{"formula": "rhombohedral yttrium indium nitride (Y3InN4)", "sg": "R-3m", "case": "ε_[0001] = -2.4%, uniaxial", "xc": "r²SCAN0", "computed smallest direct gap [eV]": 3.557}
{"formula": "ThCr2Si2-type Ru2BaAs2", "sg": "I4/mmm", "xc": "r²SCAN", "density of states within about 0.2 eV of the Fermi level [states/eV per atom]": 0.328}